Q: What does PET-OMat-S+D3(BJ) (machine-learned potential) give for BiNbBr8 (bismuth niobium bromide) (space group #12)?
A: The lowest Γ-point phonon frequency excluding acoustic modes (imaginary reported as negative) is 28.86 1/cm.

Q: What does DFT (PBE) give for lithium aluminate (space group #166)?
A: The lowest Γ-point phonon frequency excluding acoustic modes (imaginary reported as negative) is -221.9 1/cm, the orientationally averaged electronic relative permittivity εr,∞ is 3.029, the polarization-averaged long-wavelength refractive index is 1.740 and the extraordinary minus ordinary refractive index is -0.087.
Experimentally, LiAlO2 (orthorhombic, Pna21) has a refractive index of 1.604 (at 589 nm, least principal value).

Task: estimate the AM05 result for MgIn intermetallic (space group #123).
Answer: lowest Γ-point phonon frequency excluding acoustic modes (imaginary reported as negative) 148.4 1/cm

Q: What does MACE-MPA-0+D3(BJ) (machine-learned potential) give for a sheet of Sc2Se2Te (+3.6% biaxial strain in its plane)?
A: The lowest Γ-point phonon frequency excluding acoustic modes (imaginary reported as negative) is 54.91 1/cm.

Q: What does DFT (PBEsol) give for GaAlO3 (gallium aluminum oxide) (space group #161) (at p = 2.5 GPa)?
A: The lowest Γ-point phonon frequency excluding acoustic modes (imaginary reported as negative) is 192.6 1/cm.

Task: estimate the CHGNet 0.3.0 (machine-learned potential) result for ordered ZnS0.75Se0.25 (space group #156) (at p = 4.5 GPa).
Answer: lowest Γ-point phonon frequency excluding acoustic modes (imaginary reported as negative) 39.06 1/cm

Task: estimate the PET-OMAD-S (machine-learned potential) result for ordered CuSe0.5Te0.5 (space group #187) (+1.6% uniaxial strain parallel to [0001]).
Answer: lowest Γ-point phonon frequency excluding acoustic modes (imaginary reported as negative) 95.07 1/cm

Task: estimate the DFT (PBEsol) result for α-GeTe (space group R3m) (+1.5% uniaxial strain along [11-20], other dimensions held).
Answer: lowest Γ-point phonon frequency excluding acoustic modes (imaginary reported as negative) 63.22 1/cm

Q: What does PBE+D3(BJ) give for indium monotelluride (space group #194) (-0.8% uniaxial strain parallel to [11-20])?
A: The lowest Γ-point phonon frequency excluding acoustic modes (imaginary reported as negative) is 16.82 1/cm.

Q: What does MACE-MPA-0 (machine-learned potential) give for GeBiSbTe4 (space group #119)?
A: The lowest Γ-point phonon frequency excluding acoustic modes (imaginary reported as negative) is -93.26 1/cm.

Q: What does PET-OMAD-S (machine-learned potential) give for hexagonal sodium antimonide?
A: The lowest Γ-point phonon frequency excluding acoustic modes (imaginary reported as negative) is 45.59 1/cm.

Q: What does MACE-MPA-0 (machine-learned potential) give for Zr2InBiTe2 (zirconium indium bismuth telluride) (space group #115)?
A: The lowest Γ-point phonon frequency excluding acoustic modes (imaginary reported as negative) is 58.50 1/cm.

Q: What does MACE-MPA-0 (machine-learned potential) give for RuNiSi2 (ruthenium nickel silicide) (space group #4)?
A: The lowest Γ-point phonon frequency excluding acoustic modes (imaginary reported as negative) is 105.7 1/cm.

Q: What does GFN1-xTB (tight binding) give for In4P2AsBi (space group R3m)?
A: The lowest Γ-point phonon frequency excluding acoustic modes (imaginary reported as negative) is 12.03 1/cm.

Task: estimate the SevenNet-l3i5 (machine-learned potential) result for YScAl2O6 (yttrium scandium aluminum oxide) (space group #44).
Answer: lowest Γ-point phonon frequency excluding acoustic modes (imaginary reported as negative) -49.31 1/cm

Q: What does DFT (PBE) give for a sheet of GeSnS2Se2 (+2.4% biaxial strain in its plane)?
A: The lowest Γ-point phonon frequency excluding acoustic modes (imaginary reported as negative) is 75.25 1/cm.

Task: estimate the MACE-MPA-0+D3(BJ) (machine-learned potential) result for ordered ZrS0.5Se1.5 (space group #156).
Answer: lowest Γ-point phonon frequency excluding acoustic modes (imaginary reported as negative) 24.33 1/cm

Task: estimate the SevenNet-l3i5 (machine-learned potential) result for K2TaSbO6 (space group P4/mmm).
Answer: lowest Γ-point phonon frequency excluding acoustic modes (imaginary reported as negative) 20.54 1/cm

Q: What does PET-OMat-S (machine-learned potential) give for a sheet of CaCdCl4?
A: The lowest Γ-point phonon frequency excluding acoustic modes (imaginary reported as negative) is 52.07 1/cm.

Q: What does SevenNet-l3i5 (machine-learned potential) give for ordered Sn0.5Si0.5O2 (space group #65)?
A: The lowest Γ-point phonon frequency excluding acoustic modes (imaginary reported as negative) is 145.7 1/cm.

Q: What does DFT (PBE) give for a 2D form of ordered MoSe1.5S0.5?
A: The lowest Γ-point phonon frequency excluding acoustic modes (imaginary reported as negative) is 112.4 1/cm.

Task: estimate the optB86b-vdW result for cubic magnesium stannide.
Answer: lowest Γ-point phonon frequency excluding acoustic modes (imaginary reported as negative) 188.6 1/cm

Task: estimate the DFT (PBEsol) result for aluminum diboride (space group #191) (-3% (0001) biaxial strain).
Answer: lowest Γ-point phonon frequency excluding acoustic modes (imaginary reported as negative) 331.3 1/cm

Q: What does MACE-MPA-0 (machine-learned potential) give for InAlPSb (space group Pmm2) (+1.5% shear strain between [010] and [100])?
A: The lowest Γ-point phonon frequency excluding acoustic modes (imaginary reported as negative) is 66.29 1/cm.